Simulation summary

We ran r²SCAN on an extra O atom in amorphous WN (mean over cells, most stable site half filled in equilibrium with ideal triplet O2 gas) (remark: not checked against measurements; a most stable site has a host atom moved to another place, and a lower one may have been missed; the glass itself settled at a site, which makes this unsure; a learned potential made the glass) and found that its log10 of the gas pressure in bar (25 °C) is -85.8, its log10 of the gas pressure in bar (100 °C) is -66.6 and its log10 of the gas pressure in bar (400 °C) is -32.6. We ran r²SCAN on a single F atom inserted into amorphous TaC (averaged over cells, 50% occupancy of the most stable site in equilibrium with ideal F2 gas) (remark: not checked against measurements; the glass itself settled at a site, which makes this unsure; a most stable site has a host atom moved to another place, and a lower one may have been missed; a site's energy may be too low, if the glass itself settled; a learned potential made the glass) and found that its log10 of the gas pressure in bar (25 °C) is -130.4, its log10 of the gas pressure in bar (100 °C) is -102.5 and its log10 of the gas pressure in bar (400 °C) is -53.2. When a single O atom inserted into amorphous ZrB2 (mean over cells, equilibrium with ideal triplet O2 gas at half occupancy of the most stable site) is calculated with PBEsol on rescaled r²SCAN geometries (remark: not checked against measurements; a most stable site has a host atom moved to another place, and a lower one may have been missed; a cell of the glass isn't fully settled; a learned potential made the glass), the log10 of the gas pressure in bar (25 °C) is -120.7, the log10 of the gas pressure in bar (100 °C) is -94.5 and the log10 of the gas pressure in bar (400 °C) is -48.2. When a single S atom inserted into amorphous Ru50Ta50 (mean over cells, equilibrium with ideal triplet S2 gas at half occupancy of the most stable site) is calculated with PBEsol on rescaled r²SCAN geometries (remark: not checked against measurements; a learned potential made the glass), the log10 of the gas pressure in bar (25 °C) is -66.9, the log10 of the gas pressure in bar (100 °C) is -51.4 and the log10 of the gas pressure in bar (400 °C) is -24.1. When a single Cl atom inserted into amorphous Ti35Al15N50 (averaged over cells, 50% occupancy of the most stable site in equilibrium with ideal Cl2 gas) is calculated with PBEsol on rescaled r²SCAN geometries (remark: not checked against measurements; the glass itself settled at a site, which makes this unsure; a cell of the glass isn't fully settled; a most stable site has a host atom moved to another place, and a lower one may have been missed; a site's energy may be too low, if the glass itself settled; a learned potential made the glass), the log10 of the gas pressure in bar (25 °C) is -56.5, the log10 of the gas pressure in bar (100 °C) is -43.3 and the log10 of the gas pressure in bar (400 °C) is -20.0.